First-principles data

At the r2SCAN meta-GGA level, Ti2Ge3C5 (R3m, #160) (remark: without LO-TO splitting) shows a highest zone-center phonon frequency of 764 cm-1. According to HSE06 hybrid DFT, BaIr2Ni (R3m) has a volume of 22.3 Å³/atom. At the PET-OMAD-S (machine-learned potential) level, CdBe2STe2 (C222) shows a bulk modulus of 63 GPa. According to SCAN, Na2PtP2 (Cmcm, #63) has a density of states within about 0.2 eV of the Fermi level of 0.083 states/eV per atom. According to DD-r²SCANH, ordered MgSi0.5Ge0.5O3 (C2/m, #12) has a theoretical smallest direct gap of 7.344 eV. According to r2SCAN meta-GGA, Mg2NCl (P63/mmc, #194) has a density of 2.936 g/cm³, a mean distance to the nearest neighbour of 2.291 Å, a lattice constant a of 3.288 Å, a lattice constant c of 11.85 Å and a mean distance from the Mg site to its 3 nearest neighbours of 2.144 Å. According to Stillinger-Weber (force field), ordered Cd0.2Hg0.2Zn0.6Se (Imm2, #44) has a shear modulus (Hill average) of 26.11 GPa, a Young's modulus (Hill average) of 68.39 GPa, a Poisson's ratio (Hill average) of 0.310, a longitudinal speed of sound in a polycrystal of 3.950 km/s, a transverse speed of sound in a polycrystal of 2.074 km/s and an elastic Debye temperature of 237.0 K. According to MACE-MPA-0+D3(BJ) (machine-learned potential), CuMn2InTe4 (I-42m) (remark: without LO-TO splitting) has a highest zone-center phonon frequency of 184 cm-1.